crystal & case & functional & remark & vertical emission energy for recombination of a conduction band electron with the defect in charge state -2 [eV] & Franck-Condon photoionization energy for electron release from charge -3 [eV] \\
\hline
monoclinic hafnium oxide & vacancy–niobium defect pair (v_O–Nb_Hf), on the O site with 3 Hf neighbours at a mean 2.08 Å, net spin 1 μB at charge -2 and 2 μB at charge -3, in a metastable form at charge -2 & DD-r²SCAN & a lower electronic state was found; the spin is unsure; such values missed their lab check & 0.07 & 1.67 \\